Calculated properties

Br3Cl3FeW(001) surface [Pmma]
functional: r2SCAN+U+rVV10
remark: perhaps lowered by a distortion
surface energy: 0.12 J m⁻²

Sc2S3 [C2/m], (001) surface
functional: r2SCAN+rVV10
surface energy: 0.87 J m⁻²

CuAs2 [P21/c], (11-2) surface
functional: r2SCAN
surface energy: 0.55 J m⁻²

B2Mo2W(010) surface [Cmmm]
functional: r2SCAN
surface energy: 3.00 J m⁻²

Al2GaMnTi4(100) surface [Pmmm]
functional: r2SCAN
surface energy: 1.95 J m⁻²

AgHg2InTe4(120) surface [Pmn21]
functional: r2SCAN+rVV10
remark: perhaps lowered by a distortion
surface energy: 0.29 J m⁻²

Ni2Pd11Sr5(01-15) surface [R-3m]
functional: r2SCAN
surface energy: 1.19 J m⁻²

AuCd2Cs(10-14) surface [R3m]
functional: r2SCAN
surface energy: 0.36 J m⁻²

Sr3C4Te [Immm], (010) surface
functional: r2SCAN
surface energy: 0.52 J m⁻²

cubic CaTiO3 [Pm-3m], (100) surface
functional: r2SCAN
remark: perhaps lowered by a distortion
surface energy: 1.19 J m⁻²

DyFe8Mo4(110) surface [I4/mmm]
functional: r2SCAN
surface energy: 2.26 J m⁻²

CoGe2Y(111) surface [Cmcm], spin-paired calculation
functional: r2SCAN
surface energy: 1.32 J m⁻²

B6BiFeO18Sr6(3-2-12) surface [R-3]
functional: r2SCAN+U
surface energy: 0.84 J m⁻²

Mn2Mo2Ru4SbTiZn2(100) surface [I4/mmm]
functional: r2SCAN
surface energy: 1.96 J m⁻²

antimony dioxide(01-12) surface [R3m]
functional: r2SCAN
surface energy: 0.44 J m⁻²

Mn2PtRh(011) surface [Pmmm]
functional: r2SCAN
surface energy: 2.13 J m⁻²

Na3LiCd2Bi2O [Immm], (011) surface
functional: r2SCAN+rVV10
remark: perhaps lowered by a distortion
surface energy: 0.43 J m⁻²

Co15Ni2Pd(0001) surface [P-62m]
functional: r2SCAN
surface energy: 1.94 J m⁻²

S2SeSr(211) surface [P-421m]
functional: r2SCAN+rVV10
surface energy: 0.59 J m⁻²

W2MnB4 [Immm], (110) surface
functional: r2SCAN
surface energy: 2.13 J m⁻²

Fr3IO3Te(10-10) surface [P3]
functional: r2SCAN
remark: perhaps lowered by a distortion
surface energy: 0.21 J m⁻²

divanadium phosphide(071) surface [Amm2]
functional: r2SCAN
surface energy: 2.17 J m⁻²

YPaIr [Pnma], (102) surface
functional: r2SCAN
surface energy: 1.38 J m⁻²

silver indium disulfide(311) surface [Fd-3m]
functional: r2SCAN
remark: may be polar
surface energy: 0.55 J m⁻²

BaBi2OY2(001) surface [P4/mmm]
functional: r2SCAN+rVV10
surface energy: 0.60 J m⁻²

CoPd6Sr2(331) surface [Fm-3m]
functional: r2SCAN
surface energy: 1.22 J m⁻²

C5TaTc4WZr4(010) surface [Pma2]
functional: PBEsol
surface energy: 2.12 J m⁻²

MnMoF5 [C2/c], (11-2) surface
functional: r2SCAN+U
surface energy: 0.52 J m⁻²

CrITe(0001) surface [R3m]
functional: r2SCAN+rVV10
surface energy: 0.15 J m⁻²

PrMn2Si2 [I4/mmm], (105) surface
functional: r2SCAN
surface energy: 1.44 J m⁻²

H6LaRu(12-1) surface [P2/c]
functional: r2SCAN
surface energy: 0.07 J m⁻²

Mo4Ni3Si5(011) surface [Amm2], spin-paired calculation
functional: r2SCAN
surface energy: 1.85 J m⁻²